Computed values

DFT (r2SCAN) run on NiAs-type CoSb finished: maximum local magnetic moment = 0.72 Bohr magnetons, magnetization = 0.00 T, magnitude of the spin polarisation P at the Fermi energy = 0.00 %, lowest energy among non-FM spin configurations, referenced to FM = -14 meV per magnetic atom